Simulation summary

bilayer of GaSe-type GaInS2 (S-Ga-In-S from the bottom) on GaSe-type GaInS2 (S-In-Ga-S from the bottom) in AbbA AbbA stacking, stacking sequence read from the bottom up, capital letters denote anions by LDA (remark: not checked against measurements) -> energy relative to AbbA BccB stacking 66.95 meV per unit cell, interlayer spacing between the facing atomic planes 3.732 Å